Formula & Symmetry & Case & Theory & Magnetic-ion share of the DOS at whichever edge of that gap has the smaller share [%] \\
\hline
CrO$_{5}$P & #85 & - & PBEsol+DMFT at 600 K & 65 \\
AgZn3O4 & P42/mmc & double counting: following, bands: r2scan, kelvin: 600 & r2SCAN+DMFT at 600 K & 0.00 \\
VNi$_{2}$O$_{4}$ & #141 & double counting: following, bands: pbesol, kelvin: 600 & PBEsol+DMFT at 600 K & 0.00 \\
CsNiO2 & I-42d & double counting: following, bands: r2scan, kelvin: 600 & r2SCAN+DMFT at 600 K & 0.00 \\
NiMo2O6 & P42/mnm & double counting: following, bands: r2scan, kelvin: 600 & r2SCAN+DMFT at 600 K & 77 \\
V$_{2}$AlLiS$_{6}$ & #5 & double counting: following, bands: r2scan, kelvin: 600 & r2SCAN+DMFT at 600 K & 69 \\
Ni$_{2}$ZnO$_{4}$ & #141 & double counting: following, bands: pbesol, kelvin: 600 & PBEsol+DMFT at 600 K & 0.00 \\
VSiO$_{3}$ & #15 & - & r2SCAN+DMFT at 600 K & 0.00 \\
CoZnCa$_{3}$O$_{6}$ & #167 & double counting: following, kelvin: 600 & PBEsol+DMFT at 600 K & 74 \\
CrBaS$_{3}$ & #71 & double counting: following, bands: pbesol, kelvin: 600 & PBEsol+DMFT at 600 K & 0.00 \\
Cr3O4 & I41/amd & double counting: following, kelvin: 600 & PBEsol+DMFT at 600 K & 33 \\